Calculated properties

HSE12 predicts that indium bismuthide (space group P4/nmm) ((110) in-plane biaxial strain of +2.4%) has a calculated band gap of 0.0 eV.
TM predicts that Pb2Cd3SnS6 (space group P3m1) has a volume of 23 Å³ per atom.
WC predicts that Hf3Fe2Ni (space group I4/mmm) (I4/mmm chemical order, 67% hetero-pairs) has a density of states within about 0.4 eV of the Fermi level of 0.803 states/eV per atom.
r²SCAN+D3(BJ) gives NbMo2S3Se3 (space group P3m1) (uniaxial [1-100] strain of -1%) a calculated band gap of 0.0 eV.
DFT (PBEsol) gives Au2InSb2 (space group P63/mmc) a volume of 24 Å³ per atom.
HSE06+BSE gives ordered AlTa0.75Nb0.25O4 (space group C2) a binding energy of the lowest direct exciton of 0.798 eV and a refractive index at 589 nm with excitons of 2.230.
DFT (PBEsol) gives ordered PdCoSi0.75Ge0.25 (space group I4mm) a density of 9.009 g/cm³, a mean distance to the nearest neighbour of 2.309 Å, a lattice constant a of 4.985 Å, a lattice constant c of 12.14 Å and a mean distance from the Co site to its 12 nearest neighbours of 2.536 Å.
When unstrained CdSnO3 (ilmenite, R-3) is measured, the band gap is 3.07 eV. evGW@r²SCAN gives ilmenite cadmium metastannate (space group R-3) (uniaxial [1-100] strain of +1.2%) a calculated band gap of 3.0 eV.
WC predicts that MgIr2Ga2 (space group P4/mbm) (P = 3 GPa) has a density of states within about 0.2 eV of the Fermi level of 0.246 states/eV per atom.
DFT (r2SCAN) gives TaTiSi3C5 (space group Cm) (-2% uniaxial strain along [001]) a lattice constant a of 10.51 Å, a lattice constant b of 3.195 Å, a lattice constant c of 7.835 Å, a density of 5.380 g/cm³, a mean distance to the nearest neighbour of 1.912 Å and a shortest distance from Ta to its first shell of neighbours of 2.045 Å.
DFT (r2SCAN) predicts that BaCd2P2 (space group P-3m1) ((11-20) in-plane biaxial strain of -1.5%) has an energy relative to the unstrained cell of 4.525 meV/atom and a mean in-plane stress, positive in tension of -1.849 GPa.
PET-OMat-S (machine-learned potential) gives Cu3Ag3In2 (space group R-3m) ((10-10) in-plane biaxial strain of -1.5%) an energy relative to the unstrained cell of 2.557 meV/atom and a mean in-plane stress, positive in tension of -1.619 GPa.